Calculated properties

ZrWSi, slab model of the (001) surface, about 8 Å thick (on the ordered crystal's own axes), with Ti for the outermost Zr by vdW-DF-cx => work function Φ 4.25 eV
Fe2TlSe2(100) surface (space group I4/mmm), 5.4 Å film by r²SCAN => work function Φ 4.28 eV
WMo2Cr(110) surface (space group P4/mmm), 8.7 Å film by WC => work function Φ 4.73 eV
Ti3Ru2Au(110) surface (space group P4/mmm), 8.6 Å film by PBEsol => work function Φ 4.54 eV
Ag2CuSnSe4(100) surface (space group I-4), 11.7 Å film by PBEsol => work function Φ 5.08 eV
RhCu4Zn5(101) surface (space group P4/mmm), 11.6 Å film by vdW-DF-cx => work function Φ 3.99 eV
Ir4Co5 (space group I4/mmm), (100) surface, 7.7 Å film by PBEsol => work function Φ 4.69 eV
TiV2Cr(110) surface (space group P4/mmm), 8.3 Å film by mBEEF => work function Φ 4.54 eV
aluminium diboride (AlB2), slab model of the (10-11) surface, about 10 Å thick, with In for the outermost Al by LDA (remark: doubtful) => work function Φ 3.66 eV
B1 uranium monoantimonide(001) surface, 9.1 Å film by PBEsol => work function Φ 3.71 eV
Nb2S(100) surface (space group P4/nmm), 5.0 Å film by r²SCAN => work function Φ 3.82 eV
Co3Pt2NiSi3(11-20) surface (space group P3m1), 7.6 Å film by r²SCAN (remark: doubtful) => work function Φ 4.77 eV
Sb2AsS2, neutral As vacancy in a sheet, 30-atom cell by GAM => work function Φ 3.85 eV
CeRu4Sn6 (space group I-42m), (001) surface, 14.6 Å film by HISS => work function Φ 4.88 eV
MgHf2Ni2(100) surface (space group P4/mbm), 7.2 Å film by r²SCAN+rVV10 => work function Φ 4.07 eV
Sn3TeSe8, I substituting for Se (next to 3 Sn) in a sheet, 1 in 24 by HSE06 => work function Φ 4.94 eV